Computed values

1. tetragonal SmNiSi (I4₁md): HISS electronic density of states near the Fermi level (within about 0.2 eV) 0.476 states/eV per atom, spin polarization near the Fermi level 9.97 %, largest local spin magnetic moment μ_spin 5.059 μ_B
2. tetragonal In₃P₂As (P4̄m2), P4̄m2 ordering, 22% unlike pairs: GFN1-xTB (tight binding) atomic volume 27.0 Å³/atom
3. tetragonal Ti₆RuRh (I4/mmm): HSE06 hybrid DFT single-crystal elastic constant C33 223.0 GPa, single-crystal elastic constant C44 90.20 GPa, polycrystalline Poisson's ratio ν (Hill average) 0.278, polycrystalline longitudinal sound velocity 6.449 km s⁻¹, isotropic aggregate V_S 3.578 km s⁻¹, Debye temperature from elastic wave velocities 474.3 K
4. tetragonal Cu₃GaTe₄ (I4̄2m), lattice fixed to that of Ag₃GaTe₄: HSE06 hybrid DFT calculated energy gap 0.00 eV
5. hexagonal LaZnGa (P6₃mc): GGA-PBEsol formation energy from the elements -0.55 eV atom⁻¹
6. LaBi (Pm-3m): HSE06 hybrid DFT electronic density of states near the Fermi level (within about 0.2 eV) 0.513 states/eV per atom, Fermi velocity averaged over the Fermi surface 4.209 10⁵ m/s
7. monoclinic Rh₄Ni₃ (Cm): r2SCAN meta-GGA unit cell dimension a 8.312 angstrom, unit-cell edge length b 3.675 angstrom, lattice parameter c 5.831 angstrom, density 11.06 g/cc, average distance from each atom to its closest neighbor 2.561 angstrom, β angle of the conventional unit cell 97.89 degrees
8. CaFeSi2 (Cmcm): GGA-PBEsol unit cell dimension a 4.166 angstrom, unit-cell edge length b 16.38 angstrom, lattice parameter c 3.900 angstrom, density 3.796 g/cc, average distance from each atom to its closest neighbor 2.453 angstrom, smallest first-neighbour distance of iron 2.255 angstrom
9. Ba2ZrS2Te2 (I4/mmm): GGA-PBEsol minimum optical phonon frequency ω_min at the Γ point (imaginary modes negative) 50.83 1/cm
10. rhombohedral WNb (R3̄m): vdW-DF-cx formation energy from the elements 0.43 eV atom⁻¹
11. NpCuAsO (P4/nmm): r2SCAN meta-GGA electronic density of states near the Fermi level (within about 0.2 eV) 0.865 states/eV per atom, spin polarization near the Fermi level 84.97 %, largest local spin magnetic moment μ_spin 3.371 μ_B
12. orthorhombic Bi₂SbSe₄ (Imma): HSE06 hybrid DFT formation energy from the elements -0.23 eV atom⁻¹